DFT results

Formula & Symmetry & Theory & Mean atomic volume [Å³ per atom] \\
\hline
CaLa3In4 & P4/mmm & DFT (r2SCAN) & 30.2 \\
Nb2Au3 & I4/mmm, no. 139 & DFT (r2SCAN) & 17.4 \\
Sc2Fe12P7 & Pm, no. 6 & DFT (r2SCAN) & 12.2 \\
KIn4 & I4/mmm, no. 139 & DFT (r2SCAN) & 29.9 \\
Tl2HgCl2F2 & I4/mmm, no. 139 & r²SCAN+rVV10 & 23.5 \\
La2Ag2In3 & C2/m, no. 12 & DFT (r2SCAN) & 25.7 \\
Ca2YSe3 & P-3m1, no. 164 & r²SCAN+rVV10 & 24.8 \\
AgAuS4 & P2/c, no. 13 & DFT (r2SCAN) & 20.9 \\
ScGaGe & Cmmm, no. 65 & DFT (r2SCAN) & 17.8 \\
Au4InSn3 & P2/c, no. 13 & DFT (r2SCAN) & 23.0 \\
ScZr2NiIr2Al3 & Amm2 & DFT (r2SCAN) & 16.7 \\
Co6Ge5 & C2/m, no. 12 & DFT (r2SCAN) & 12.3 \\